Computed values

the (001) ε-FeSi-type nickel monosilicide surface (11.2-Å-thick slab) was studied in GGA-PBEsol, where its surface formation energy equals 1.07 J/m2.

Ti₄CrGa₃ (space group I4/mmm, #139) was studied in GGA-PBEsol, where its second-order elastic constant C33 equals 149.4 GPa, its second-order elastic constant C44 equals 90.88 GPa, its ν (Hill average) equals 0.383, its longitudinal wave speed cL in a polycrystal equals 5.481 km s⁻¹, its vt (polycrystal) equals 2.390 km s⁻¹ and its Debye temperature from elastic wave velocities equals 328.2 K.

Within MACE-MPA-0 (machine-learned potential), Th4N2Bi2SO (space group C222) is found to have a formation enthalpy of -1.69 eV atom⁻¹.

Within HSE06 hybrid DFT, Hf6CoGa2 (space group P-62m) is found to have an average DOS within approximately ±0.4 eV of the Fermi level of 0.754 states/eV per atom.

Y₆SbTe₃S₂ (space group C2/m, #12) was studied in PET-MAD-S 1.6 (machine-learned potential), where its volume per atom equals 26.6 Å³/atom.

An Au-for-Zn substitution (Au(Zn)) in Zr₅ZnSn₃ (space group P6₃/mcm, #193) (1 out of 4) was studied in MACE-MPA-0 (machine-learned potential), where its energy of substitution equals -0.10 eV.

An In-for-Mo substitution (In(Mo)) in Mo₄AlS₈ (space group F-43m, #216) (1 out of 8) was studied in GGA-PBEsol, where its average DOS within approximately ±0.4 eV of the Fermi level equals 0.309 states/eV per atom, its net spin magnetic moment per cell equals 0.000 μB and its largest on-site spin moment equals 0.000 μB.

Within HSE06+D3, BiAs₃S₆ (space group P2₁/m, #11) is found to have a volume per atom of 22.5 Å³/atom.

Within mBEEF, a neutral Zn-on-Te antisite defect (Zn(Te)) in ordered ZnSe₀.₇₅Te₀.₂₅ (space group I-42m, #121) (supercell size: 32 atoms, reference: pure elements) (remark: doubtful: it includes the strain energy of another functional's geometry) is found to have an energy of formation of 3.90 eV.

A (100) slab of calcium orthostannate (Ca₂SnO₄) (space group Pbam, #55) (14.3-Å-thick slab) was studied in rigid-ion Morse (force field), where its surface formation energy equals 1.71 J/m2.

Mn substituting for Cu in delafossite CuGaO2 (space group R-3m) (14.3% Mn) was studied in r²SCAN+rVV10, where its net spin magnetic moment per cell equals 4.074 μB and its largest on-site spin moment equals 3.610 μB.

Mg₃CdTa₄Cu₁₆ (space group P-43m, #215) was studied in r2SCAN meta-GGA, where its average DOS within approximately ±0.4 eV of the Fermi level equals 0.623 states/eV per atom and its mixing enthalpy with respect to F-43m MgTaCu₄ and F-43m CdTaCu₄ equals -2.710 meV/atom.

NbWS₃Te (space group Pm, #6) was studied in r²SCAN+D3(BJ), where its cell length a equals 5.789 Å, its b equals 3.348 Å and its c equals 6.612 Å.

An Ag-for-Mg substitution (Ag(Mg)) in MgY₂Te₄ (space group I4₁/amd, #141) (1 out of 4) was studied in WC (remark: doubtful: it includes the strain energy of another functional's geometry), where its energy of substitution equals 2.16 eV.

Hf substituting for Zr in Zr4RhGe (space group I422) (1 in 16) was studied in r2SCAN meta-GGA, where its cell length a equals 6.600 Å, its c equals 5.449 Å, its average distance from the impurity site to the 15 nearest atoms equals 3.228 Å and its relative change in volume per atom equals -0.189 %.

AgCuF₃ (space group Pnma, #62) was studied in SevenNet-l3i5 (machine-learned potential), where its B0 equals 69 GPa.